{"formula": "In₃Al₂P₅", "sg": "R3m", "xc": "LDA", "remark": "doubtful: it includes the strain energy of another functional's geometry", "heat of formation [eV/atom]": -0.3}